ωB97M-V/C-PCM//B3LYP-D4 gives the aqueous-phase reaction of H2O with SiH2(OH)-SiH2F (Si cluster model) that breaks the Si-Si bond (3 additional explicit water molecules, pure water, associative mechanism) (remark: this method missed its lab check) an activation free energy at 25 °C (largest rise from the reactants or any earlier minimum) of 108.4 kJ mol⁻¹ and a log10 k (Eyring, per bond, k in s⁻¹, 25 °C, pure water) of -6.2.